Calculations on Cu3ZnV4O14 in P1 with r2SCAN+U (remark: without scattering by spins) yield a lattice thermal conductivity along a at 300 K by the Boltzmann equation in r2SCAN+U of 1.51 W/(m K), a lattice thermal conductivity along b at 300 K by the Boltzmann equation in r2SCAN+U of 1.46 W/(m K), a lattice thermal conductivity along c at 300 K by the Boltzmann equation in r2SCAN+U of 1.87 W/(m K), a lattice thermal conductivity in its best direction at 300 K by the Boltzmann equation in r2SCAN+U of 1.88 W/(m K) and a mean lattice thermal conductivity with one isotope of each element at 300 K by the Boltzmann equation in r2SCAN+U of 1.56 W/(m K).
With r2SCAN+U, we obtain for NiMn2V3(AsO4)6 in R3 (remark: without scattering by spins) a lattice thermal conductivity along a at 300 K by the Boltzmann equation in r2SCAN+U of 1.91 W/(m K), a lattice thermal conductivity along b at 300 K by the Boltzmann equation in r2SCAN+U of 1.91 W/(m K), a lattice thermal conductivity along c at 300 K by the Boltzmann equation in r2SCAN+U of 2.20 W/(m K), a lattice thermal conductivity in its best direction at 300 K by the Boltzmann equation in r2SCAN+U of 2.20 W/(m K) and a mean lattice thermal conductivity with one isotope of each element at 300 K by the Boltzmann equation in r2SCAN+U of 2.01 W/(m K).